DFT results

We ran DFT (r2SCAN) on a (110)-oriented La2Re2O surface (Fd-3m, no. 227) and found that its specific surface energy is 1.18 J m-2.

We ran DFT (r2SCAN) on the (01-2) face of AgIn7Ge7O24(SO4) (P1, no. 1) and found that its specific surface energy is 0.89 J m-2.

When a (22-1)-oriented AgGaGe2O6 surface (C2/c, no. 15) is calculated with DFT (r2SCAN), the specific surface energy is 0.97 J m-2.

When the (010) surface of Ta2V3S8 (C2/m) is calculated with DFT (r2SCAN), the specific surface energy is 0.72 J m-2.

When a (0001)-oriented W3PtC2 surface (P-6m2, no. 187) is calculated with DFT (r2SCAN), the specific surface energy is 2.69 J m-2.

When the (310) surface of spinel Y2CdS4 (Fd-3m) is calculated with DFT (r2SCAN), the specific surface energy is 0.74 J m-2.

When a (01-11)-oriented Zr15WN16 surface (P-3m1, no. 164) is calculated with DFT (r2SCAN), the specific surface energy is 1.93 J m-2.

We ran DFT (r2SCAN) on a (001)-oriented ScNi3 surface (P-4m2, no. 115) and found that its specific surface energy is 1.98 J m-2.

When a (11-2)-oriented perovskite Mn2FeSbO6 surface is calculated with r2SCAN+U, the specific surface energy is 1.25 J m-2.

We ran DFT (r2SCAN) on a (021)-oriented HfSnO4 surface (P2/c, no. 13) and found that its specific surface energy is 1.55 J m-2.

When the (100) surface of GdNi4Al (Cmmm) is calculated with DFT (r2SCAN), the specific surface energy is 1.96 J m-2.

We ran DFT (r2SCAN) on the (01-12) face of Ca4Ga6O12(O2) (R3m, no. 160) and found that its specific surface energy is 1.13 J m-2.

When the (110) face of löllingite (FeAs2) (ISPIN = 1) is calculated with DFT (r2SCAN), the specific surface energy is 1.66 J m-2.

We ran DFT (r2SCAN) on a (211)-oriented RuIr2Sn7 surface (I4/mmm, no. 139) and found that its specific surface energy is 0.90 J m-2.

We ran DFT (r2SCAN) on a (110)-oriented LaPd2Pb surface (Fm-3m, no. 225) and found that its specific surface energy is 0.65 J m-2.

When a (10-10)-oriented Ni8In4TaTe8 surface (P6_3/mmc, no. 194) (ISPIN = 1) is calculated with r2SCAN+rVV10, the specific surface energy is 0.82 J m-2.

When a (12-32)-oriented CaMgTeSe surface (R3m, no. 160) is calculated with r2SCAN+rVV10, the specific surface energy is 0.61 J m-2.

We ran DFT (r2SCAN) on a (110)-oriented NaCa3Mn6O16 surface (Cm, no. 8) and found that its specific surface energy is 0.98 J m-2.

When a (10-12)-oriented Al3TaW3N8 surface (P6_3/mmc, no. 194) is calculated with DFT (r2SCAN), the specific surface energy is 2.55 J m-2.

When a (0001)-oriented Ti3Au3C2 surface (R-3m, no. 166) is calculated with DFT (r2SCAN), the specific surface energy is 0.82 J m-2.

We ran DFT (r2SCAN) on a (110)-oriented Ti2O surface (Pnnm, no. 58) and found that its specific surface energy is 2.29 J m-2.

We ran DFT (r2SCAN) on a (0001)-oriented Bi6VO12 surface (R-3, no. 148) (remark: perhaps lowered by a distortion) and found that its specific surface energy is 0.19 J m-2.

We ran DFT (r2SCAN) on the (101) surface of BaLa2O4 (P21/m) and found that its specific surface energy is 0.50 J m-2.

When a (111)-oriented BaSr3Te2Se2 surface (P4/nmm, no. 129) is calculated with DFT (r2SCAN), the specific surface energy is 0.38 J m-2.